DFT results

rhombohedral TaLi<sub>7</sub>O<sub>6</sub> [No. 146], ε_[0001] = +2.4%, uniaxial by r2SCAN → average transverse strain -0.642 %
hexagonal Ba1 Ni1 O3 [P63mc], +3% uniaxial strain parallel to [11-20] by PBEsol → average transverse strain -0.603 %